First-principles data

* amorphous SiO2 with 4.1 OH per nm², reaction O-[C5H13O2Si]* + HfI4 → O-HfI3* + [C5H13O2Si]I at a full inhibitor layer of trimethoxy(propyl)silane (bound by Si(nPr)(OMe)3 + H* → SiC5H13O2* + CH4O; 2.8 per nm²), 1.45 nm² cell, gas at 10 Pa: transition-state theory on ωB97M-V//r²SCAN+rVV10 (remark: not checked against measurements; a higher saddle may lie on the way; an unconfirmed saddle; one patch of a glass that a learned potential made; the separated products may be too high; the slab has a lower form; with estimated vibrations) base-10 logarithm of the per-site net rate in s⁻¹ at 150 °C, assuming no competing reactions -23.9, base-10 logarithm of the per-site net rate in s⁻¹ at 250 °C, assuming no competing reactions -19.5, base-10 logarithm of the per-site net rate in s⁻¹ at 350 °C, assuming no competing reactions -16.6
* amorphous Si3N4 surface with 4.3 NH2 nm⁻² and 4.3 NH nm⁻², reaction N-H* + MoCl5 → N-MoCl4* + HCl at a full inhibitor layer of HCOOH (bound by HCOOH + NH2* → CHO2* + NH3; 4.3 per nm²), less one molecule per cell,, 1.16 nm² periodic slab, gas held at 10 Pa: transition-state theory on optB88-vdW//r²SCAN+rVV10 (remark: not checked against measurements; its edge-sharing tetrahedra may be unusually reactive; one patch of a glass that a learned potential made; the slab has a lower form; with estimated vibrations) base-10 logarithm of the per-site net rate in s⁻¹ at 250 °C, assuming no competing reactions 0.1, base-10 logarithm of the per-site net rate in s⁻¹ at 400 °C, assuming no competing reactions 0.0, base-10 logarithm of the per-site net rate in s⁻¹ at 550 °C, assuming no competing reactions -0.1